crystal & system & method & remark & result \\
\hline
Y on Ti's site in amorphous Ru50Ti50 & mean over sites & PBEsol on r2SCAN geometries & not checked against measurements; a learned potential made the glass; only 1 site gave a value & substitutional energy with respect to bulk yttrium and bulk titanium 1.52 eV \\
Pd-for-Si substitution at one site 5.1 Å below the Si-terminated C49-TiSi2(021) surface & axes a < c < b & BEEF-vdW on rescaled rev-vdW-DF2 geometries & the same calculation in rev-vdW-DF2 missed its lab check on pure metals; the real surface would probably be partly covered by its own adatoms & E_sub (Pd replacing Si, solid Pd and Si as references) 0.17 eV \\
substitutional niobium on an tantalum site in a-TaB2 & mean over sites & RPBE on r2SCAN geometries & not checked against measurements; a learned potential made the glass & substitutional energy with respect to bulk niobium and bulk tantalum -0.14 eV \\
Sn_Si defect 5.4 Å beneath the Sc-terminated (010) surface of ScSi & axes c < a < b & r2SCAN+rVV10 on rescaled rev-vdW-DF2 geometries & the same calculation in rev-vdW-DF2 missed its lab check on pure metals; run without spin, though it may be magnetic & formation energy of substitutional Sn on the Si site (relative to bulk solid α-Sn and Si) 0.97 eV \\
substitutional sodium on an tungsten site in a-WSi2 & mean over sites & DFT (r2SCAN) & not checked against measurements; a learned potential made the glass; the glass settled further at some sites & substitutional energy with respect to bulk sodium and bulk tungsten 2.03 eV \\
substitutional potassium on an tungsten site in a-W39Si23N38 & mean over sites & PBEsol on r2SCAN geometries & not checked against measurements; a learned potential made the glass & substitutional energy with respect to bulk potassium and bulk tungsten 2.61 eV \\
Ti5Si3(0001) slab with one Pt atom substituted at the Ti site 5.1 Å below its Si/Ti-terminated surface & - & r2SCAN+rVV10 on rescaled rev-vdW-DF2 geometries & the same calculation in rev-vdW-DF2 missed its lab check on pure metals; the slab may have a lower magnetic state & E_sub (Pt replacing Ti, solid Pt and Ti as references) 0.44 eV \\
Ni-terminated δ-Ni2Si(100) with H substituted for one Ni atom 4.4 Å below the surface & axes b < a < c, H sits at the side of the vacancy, whose formation is included & BEEF-vdW on rescaled rev-vdW-DF2 geometries & the same calculation in rev-vdW-DF2 missed its lab check on pure metals; the clean slab may be magnetic & H-for-Ni substitution energy vs. ½ H2(g) and ferromagnetic bulk Ni 2.04 eV \\
Ge substituting for one Ti atom at a depth of 2.2 Å in Ti(0001) & - & RPBE on rescaled rev-vdW-DF2 geometries & the same calculation in rev-vdW-DF2 missed its lab check on pure metals; magnetic, but relaxed without spin & E_sub (Ge replacing Ti, solid Ge and Ti as references) -1.15 eV; segregation energy relative to the equivalent site 4.5 Å below the surface (negative if this site is favored) 0.24 eV \\
Mg at one Si site 0.6 Å deep in the Si-terminated hexagonal MoSi2(10-11) slab & - & BEEF-vdW on rescaled rev-vdW-DF2 geometries & the same calculation in rev-vdW-DF2 missed its lab check on pure metals & E_sub (Mg replacing Si, solid Mg and Si as references) 0.04 eV; segregation energy relative to the equivalent site 4.5 Å below the surface (negative if this site is favored) -1.33 eV \\
substitutional gold on an tungsten site in a-W39Si23N38 & mean over sites & DFT (r2SCAN) & not checked against measurements; a learned potential made the glass & substitutional energy with respect to bulk gold and bulk tungsten 1.03 eV \\
substitutional magnesium on an ruthenium site in a-Ru80P20 & mean over sites & RPBE on r2SCAN geometries & not checked against measurements; a learned potential made the glass & substitutional energy with respect to bulk magnesium and bulk ruthenium -0.26 eV \\
Ga substituted for one Ti atom 2.2 Å below the TiN(100) surface & - & rev-vdW-DF2 & this method missed its lab check on pure metals & E_subst for Ga replacing Ti, with μ(Ga) = E(GaH3, gas) − (3/2)E(H2, gas) and μ(Ti) = E(solid Ti) per atom 3.10 eV; segregation energy relative to the equivalent site 4.2 Å below the surface (negative if this site is favored) 0.11 eV \\
Sb on Ti's site in amorphous TiN & mean over sites & PBEsol on r2SCAN geometries & not checked against measurements; a learned potential made the glass & substitutional energy with respect to bulk antimony and bulk titanium 5.33 eV \\
RuAl(110) slab with one H atom substituted at the Ru site 2.1 Å below its Al/Ru-terminated surface & H sits at the side of the vacancy, whose formation is included & r2SCAN+rVV10 on rescaled rev-vdW-DF2 geometries & the same calculation in rev-vdW-DF2 missed its lab check on pure metals; the slab may have a lower magnetic state & substitution energy E_sub, H on Ru site, μ_H = ½ μ(H2, gas), μ_Ru = μ(bulk Ru) 1.24 eV; segregation energy relative to the equivalent site 4.2 Å below the surface (negative if this site is favored) -0.47 eV \\
Ga substituting for one Ni atom 3.4 Å beneath the (100) surface of ferromagnetic Ni & - & RPBE on rescaled rev-vdW-DF2 geometries & the same calculation in rev-vdW-DF2 missed its lab check on pure metals & Ga-for-Ni substitutional energy with μ(Ga) = E(GaH3, gas) − (3/2)E(H2, gas) and μ(Ni) = E(FM bulk Ni) per atom -2.08 eV; segregation energy relative to the equivalent site 5.2 Å below the surface (negative if this site is favored) 0.03 eV \\
substitutional tin on an ruthenium site in a-Ru50Zr50 & mean over sites & RPBE on r2SCAN geometries & not checked against measurements; a learned potential made the glass & substitutional energy with respect to bulk tin and bulk ruthenium -0.08 eV \\
Ir-substituted Al3Ta(110) (Al-terminated, one Al → Ir, site depth 1.1 Å) & - & BEEF-vdW on rescaled rev-vdW-DF2 geometries & the same calculation in rev-vdW-DF2 missed its lab check on pure metals & E_sub (Ir replacing Al, solid Ir and Al as references) -0.18 eV; segregation energy relative to the equivalent site 4.0 Å below the surface (negative if this site is favored) -0.74 eV \\
Ir substituting for one Mo atom at a depth of 1.4 Å in Mo(100) & - & BEEF-vdW on rescaled rev-vdW-DF2 geometries & the same calculation in rev-vdW-DF2 missed its lab check on pure metals & E_sub (Ir replacing Mo, solid Ir and Mo as references) 0.22 eV; segregation energy relative to the equivalent site 4.6 Å below the surface (negative if this site is favored) 0.14 eV \\
Sb on Ta's site in amorphous Ta50N32O18 & mean over sites & DFT (r2SCAN) & not checked against measurements; a learned potential made the glass & substitutional energy with respect to bulk antimony and bulk tantalum 3.07 eV \\
substitutional niobium on an tantalum site in a-Ta50N32O18 & mean over sites & PBEsol on r2SCAN geometries & not checked against measurements; a learned potential made the glass & substitutional energy with respect to bulk niobium and bulk tantalum -0.12 eV \\
Hf on W's site in amorphous WSi2 & mean over sites & RPBE on r2SCAN geometries & not checked against measurements; a learned potential made the glass & substitutional energy with respect to bulk hafnium and bulk tungsten -0.38 eV \\
single H_Ru defect on a site 0.8 Å under the stepped (10-15) surface of Ru & H sits at the side of the vacancy, whose formation is included & r2SCAN+rVV10 on rescaled rev-vdW-DF2 geometries & the same calculation in rev-vdW-DF2 missed its lab check on pure metals; metastable, as the impurity lies lower away from the site & substitution energy E_sub, H on Ru site, μ_H = ½ μ(H2, gas), μ_Ru = μ(bulk Ru) 1.05 eV; segregation energy relative to the equivalent site 3.9 Å below the surface (negative if this site is favored) -1.48 eV \\
substitutional potassium on an zirconium site in a-ZrB2 & mean over sites & RPBE on r2SCAN geometries & not checked against measurements; a learned potential made the glass & substitutional energy with respect to bulk potassium and bulk zirconium 5.25 eV \\